First-principles data

gas-phase reaction Hf(CH3O)(MeCp)2(CH3) + cyclo[CH2SiH2CH2SiH2] → Hf(CH2SiH2CH2SiH2OCH3)(MeCp)2(CH3), second reactant: a molecular model of a carbosilane ring of two Si; surface modeled: a low-k organosilicate by ωB97M-V//ωB97X-D3(BJ) → Eckart transmission coefficient for the highest-energy transition state at 100 °C 1, Eckart transmission coefficient for the highest-energy transition state at 200 °C 1, Eckart transmission coefficient for the highest-energy transition state at 300 °C 1, Eckart transmission coefficient for the highest-energy transition state at 400 °C 1
clean (111) surface of platinum, C atom (bonded to 2 H and C, and to Pt of the surface; one of 2 alike) of intact adsorbed C2H4, coverage 0.94 per nm² by r²SCAN ΔSCF on r²SCAN+rVV10 geometries (remark: not checked against measurements) → C 1s CLS (reference: C bonded to 2 H and C in C$_{2}$H$_{4}$ gas, adsorbate-free surface WF added) -1.75 eV, carbon 1s binding energy shift excluding final-state relaxation (measured from C with 2 H and one C as bonded neighbours in C$_{2}$H$_{4}$ vapour, aligned to the vacuum level by adding the adsorbate-free work function) 1.70 eV, final-state term of the C 1s CLS (ref. C bound to 2 H and C in C$_{2}$H$_{4}$ gas, adsorbate-free surface WF added) -3.45 eV